Simulation summary

MACE-MPA-0 (machine-learned potential) gives Ti<sub>2</sub>NbCu<sub>3</sub> intermetallic (P-6m2, hexagonal) a lowest optical phonon frequency at Γ (imaginary shown as negative) of 40.27 cm-1.
r2SCAN meta-GGA gives BGa<sub>3</sub>N<sub>2</sub>P<sub>2</sub> (P-4m2, tetragonal) a mean atomic volume of 13.4 Å³/atom.